According to DD-PBE0 on HSE06 geometries, yttrium incorporated on the zirconium sublattice (YZr) in ZrSiO4 [I4_1/amd] (defect charge 0, electron spin 1/2, point symmetry ~C1) (remark: the defect's images may have set the spin's place) has a net spin on all the O atoms of 1.03 electrons, a net spin on all the Si atoms of -0.01 electrons, a net spin on all the Y atoms of 0.00 electrons and a net spin on all the Zr atoms of -0.02 electrons.
According to PBEsol on HSE06 geometries, scandium incorporated on the zirconium sublattice (ScZr) in m-ZrO2 (q = +1, S = 1, approximate C1 symmetry) (remark: a lower, rearranged state exists) has a net spin on all the O atoms of 2.08 electrons, a net spin on all the Sc atoms of -0.02 electrons and a net spin on all the Zr atoms of -0.06 electrons.
At the r2SCAN on HSE06 geometries level, osmium incorporated on the silicon sublattice (OsSi) in α-quartz SiO2 (q = +2, S = 1, approximate C2 symmetry) (remark: the ground state is unsure) shows a net spin on all the O atoms of 0.91 electrons, a net spin on all the Os atoms of 1.07 electrons and a net spin on all the Si atoms of 0.03 electrons.
At the r2SCAN on HSE06 geometries level, ruthenium incorporated on the titanium sublattice (RuTi) in rutile (TiO2) (Q = +3, S = 1/2, point group ~Cs) shows a net spin on all the O atoms of 0.24 electrons, a net spin on all the Ru atoms of 0.70 electrons and a net spin on all the Ti atoms of 0.06 electrons.
At the PBEsol on HSE06 geometries level, the complex formed by zirconium incorporated on the yttrium sublattice and a vacant yttrium site (ZrY–VY) in cubic Y2O3 (net charge -1, electron spin 1/2, host Y sites with 6 bonds to O averaging 2.28 Å and 6 averaging 2.28 Å, symmetry close to C1) (remark: this charge is never the stable one) shows a net spin on all the O atoms of 1.02 electrons, a net spin on all the Y atoms of -0.02 electrons and a net spin on all the Zr atoms of 0.00 electrons.
At the r2SCAN on HSE06 geometries level, the complex formed by zinc incorporated on the tin sublattice and a vacant oxygen site (ZnSn–VO) in cassiterite (SnO2) (Q = +1, S = 1/2, point group ~Cs) shows a net spin on all the O atoms of 1.02 electrons, a net spin on all the Sn atoms of -0.02 electrons and a net spin on all the Zn atoms of -0.01 electrons.